Crystal	Space group	Method	Superconducting temperature at other mu star (0.10) [K]	Superconducting temperature at other mu star (0.16) [K]
Au4Lu	I4/m	PBEsol + SOC	0.00	0.00
CsCl-type TlLa	Pm-3m	PBEsol + SOC	0.43	0.11
TiGeSb	P4/nmm	r²SCAN	0.32	0.00
Sc6As5S	C2/m	r²SCAN	0.00	0.00
Sc6Te2S	C2/m	r²SCAN	0.46	0.00
Ni4Ge3Si	P21/m	PBEsol	0.00	0.00
Zn3Pt2NiY3	P-62m	PBEsol + SOC	2.3	0.86
Cu3Ag	Pmma	r²SCAN	0.00	0.00
In2Ni3Se2	R-3m	r²SCAN	0.10	0.00
Hg2Th	P63/mmc	PBEsol + SOC	0.00	0.00
Sn3NiSr	I4mm	PBEsol + SOC	0.00	0.00
Ag2PdMg3	P4/mmm	r²SCAN	0.00	0.00
HfGeTe	P4/nmm	r²SCAN	0.00	0.00
La3Pd3Ge	Imm2	r²SCAN	0.85	0.23
NaZn13-type Cu13Ba	-	r²SCAN	0.00	0.00
gamma-brass Zn11Rh2	-	r²SCAN	0.59	0.00
Au6La2Si3	P-62m	PBEsol + SOC	1.1	0.33
InAg2Mg	Fm-3m	r²SCAN	0.00	0.00
TaCr2	Fd-3m	PBEsol + SOC	11	6.2
Ag2Y	I4/mmm	r²SCAN	0.00	0.00
Cu4KSe3	P4/mmm	r²SCAN	0.00	0.00
AlMo2C	R3m	r²SCAN	0.81	0.00
Sc4Se3S2	C2/m	r²SCAN	0.69	0.00
TaSiAs	P4/nmm	r²SCAN	0.00	0.00